Computed values

## Cr3Si-type Nb3Sb, -1% [110] uniaxial strain
DFT-PBE results
total energy per atom referenced to zero strain: 1.317 meV atom⁻¹
σ (uniaxial, tension positive): -2.151 GPa

## Sc2InN3 (C2/m), +4.5% shear strain between [010] and [100]
MACE-MPA-0 (machine-learned potential) results
total energy per atom referenced to zero strain: 10.39 meV atom⁻¹
shearing stress: 6.194 GPa